Within r2SCAN+rVV10, the reaction O-W(NtBu)2(NMe2)* → O-WH(NtBu)2* + MeN=CH2 (β-hydride elimination; following O-H* + W(NtBu)2(NMe2)2 → O-W(NtBu)2(NMe2)* + HNMe2; the grafted W is bonded to one O of the surface) on α-cristobalite SiO₂(101) surface with 4.9 single silanol groups/nm² (1.63 nm² surface cell) is found to have a W-H distance at the transition state (a bond that the reaction forms) of 1.83 Å, a C-H distance at the transition state (a bond that the reaction breaks) of 2.09 Å, a W-N distance at the transition state (a bond that the reaction breaks) of 2.20 Å and a lower bound on the transition state's imaginary frequency of 306 cm-1.